1. O12P4Sb in No. 15: r²SCAN shifted to the HSE06 gap index of refraction at 589 nm for light polarized almost perpendicular to the ac-plane 1.79, refractive index n for 589 nm light polarised at 6° to the c axis 1.82, principal refractive index at 589 nm (axis close to the bc-plane normal) 1.86
2. C24H14O in P21: r²SCAN+rVV10 shifted to the HSE06 gap refractive index n for 589 nm light polarised at 31° to the c axis 2.22, index of refraction along b at a wavelength of 589 nm 2.29, refractive index for 589 nm light polarised at an angle of 20° to the a-axis 2.54